With DFT-PBEsol, we obtain for TmBi2O4Cl in P4/mmm a density of states within about 0.4 eV of the Fermi energy of 0.642 states/eV per atom, a degree of spin polarisation around EF of -99.50 % and a largest on-site spin moment of 1.822 μB.